Calculated properties

monoclinic HfO₂ (P2₁/c, no. 14), point defect Pd_Hf, charge +1, spin 1/2, about C1 symmetry, nucleus: Hf with 7 O at 2.03 to 2.33 Å, 2.33 Å from the atom with the most spin by r2SCAN on HSE06 geometries → net spin on the atom (in its Voronoi cell) -0.010 electrons
rutile SnO2 (P42/mnm), Bi on Sn's site, charge 0, spin 1/2, about D2h symmetry, nucleus: Sn with 6 O at 2.04 to 2.08 Å, 3.78 Å from the atom with the most spin, mean of 4 alike by DD-PBE0 on HSE06 geometries → net spin on the atom (in its Voronoi cell) 0.003 electrons
wurtzite AlN (P6₃mc, no. 186), nearest-neighbor C_N–Hf_Al pair, charge -1, spin 1/2, about Cs symmetry, nucleus: C with 3 Al at 1.90 to 1.91 Å and 1 Hf at 2.05 Å, part of the defect, 2.05 Å from the atom with the most spin by PBEsol on HSE06 geometries → net spin on the atom (in its Voronoi cell) 0.017 electrons
4H-SiC, point defect Taᵢ, 4H polytype, charge +2, spin 1/2, about Cs symmetry, nucleus: Si with 4 C at 1.84 to 2.01 Å and 1 Ta at 2.51 Å, 2.51 Å from the atom with the most spin, mean of 2 alike by DD-PBE0 on HSE06 geometries → net spin on the atom (in its Voronoi cell) 0.036 electrons
zinc-blende GaP (F4̄3m, no. 216), nearest-neighbor N_P–O_P pair, charge 0, spin 1/2, about Cs symmetry, nucleus: Ga with 1 N at 2.05 Å and 2 P at 2.43 Å, with the most spin by r2SCAN on HSE06 geometries → net spin on the atom (in its Voronoi cell) 0.410 electrons
ordered Hf₀.₅Zr₀.₅O₂ (Pc, no. 7), nearest-neighbor La_Zr–Hᵢ pair, polar orthorhombic phase, Hf and Zr in alternate (001) planes, charge -1, spin 1/2, about C1 symmetry, nucleus: Hf with 7 O at 2.04 to 2.25 Å, 3.46 Å from the atom with the most spin by HSE06 (remark: this charge is never the stable one) → net spin on the atom (in its Voronoi cell) 0.009 electrons, net d spin on the atom (in its PAW sphere) 0.009 electrons
quartz (SiO₂) (P3₂21, no. 154), nearest-neighbor S_O–V_O pair, charge +1, spin 1/2, about C1 symmetry, nucleus: Si with 3 O at 1.61 to 1.62 Å and 1 S at 2.10 Å, 3.45 Å from the atom with the most spin by PBEsol on HSE06 geometries (remark: this charge is never the stable one) → net spin on the atom (in its Voronoi cell) 0.019 electrons
hexagonal La₂O₃, point defect Cr_La, charge -1, spin 2, about C1 symmetry, nucleus: La with 7 O at 2.34 to 2.77 Å, 4.03 Å from the atom with the most spin by DD-PBE0 on HSE06 geometries → net spin on the atom (in its Voronoi cell) 0.004 electrons
beta-Ga₂O₃ (C2/m, no. 12), nearest-neighbor Ca_Ga–Si_Ga pair, charge +1, spin 1/2, on the Ga site with 4 O at a mean 1.84 Å and the Ga site with 6 O at a mean 2.00 Å, about C1 symmetry, nucleus: Si with 4 O at 1.62 to 1.66 Å, part of the defect, 4.82 Å from the atom with the most spin by DD-PBE0 on HSE06 geometries → net spin on the atom (in its Voronoi cell) 0.000 electrons
cubic BN, nearest-neighbor C_N–V_N pair, charge +1, spin 1/2, about Cs symmetry, nucleus: C with 4 B at 1.49 to 1.62 Å, part of the defect, 4.1 Å from the atom with the most spin by r2SCAN on HSE06 geometries → net spin on the atom (in its Voronoi cell) 0.033 electrons
zinc-blende SiGe (F-43m), Co on Si's site, an ordered alloy, charge -1, spin 1, about Cs symmetry, nucleus: Si with 4 Ge at 2.39 to 2.41 Å, 3.96 Å from the atom with the most spin by r2SCAN on HSE06 geometries → net spin on the atom (in its Voronoi cell) 0.013 electrons
monoclinic ZrO2 (P21/c), Pt on Zr's site, charge +2, spin 1, about C1 symmetry, nucleus: Zr with 7 O at 2.05 to 2.28 Å, 3.72 Å from the atom with the most spin by r2SCAN on HSE06 geometries (remark: a lower, rearranged state exists) → net spin on the atom (in its Voronoi cell) 0.001 electrons
zinc-blende GaAs (F-43m), Ta on Ga's site, charge 0, spin 1, about Td symmetry, nucleus: Ga with 4 As at 2.45 Å, 8.03 Å from the atom with the most spin, mean of 12 alike by HSE06 → net spin on the atom (in its Voronoi cell) 0.001 electrons
Ge-I, point defect Tiᵢ, at the measured lattice, charge +2, spin 1, about C3v symmetry, nucleus: Ge with 4 Ge at 2.44 to 2.45 Å, 5.02 Å from the atom with the most spin, mean of 3 alike by r2SCAN on HSE06 geometries (remark: a mean over unlike nuclei or directions) → net spin on the atom (in its Voronoi cell) 0.007 electrons
diamond (C), point defect W_C, charge -1, spin 1/2, about D2d symmetry, nucleus: W with 12 C at 1.86 to 2.60 Å, part of the defect and with the most spin by r2SCAN on HSE06 geometries → net spin on the atom (in its Voronoi cell) 0.658 electrons
hafnon (HfSiO₄), point defect Mn_Hf, charge -1, spin 2, about C2v symmetry, nucleus: O with 1 Si at 1.63 Å, 1 Mn at 2.10 Å and 1 Hf at 2.21 Å, 2.1 Å from the atom with the most spin, mean of 2 alike by r2SCAN on HSE06 geometries → net spin on the atom (in its Voronoi cell) 0.025 electrons
diamond cubic Si (Fd-3m), Te on Si's site next to Te on Si's site, charge +1, spin 1/2, about C3v symmetry, nucleus: Si with 4 Si at 2.35 to 2.36 Å, 5.73 Å from the atom with the most spin, mean of 6 alike by HSE06 (remark: probably depends on the cell's size) → net spin on the atom (in its Voronoi cell) 0.006 electrons, net s spin on the atom (in its PAW sphere) 0.002 electrons, net p spin on the atom (in its PAW sphere) 0.001 electrons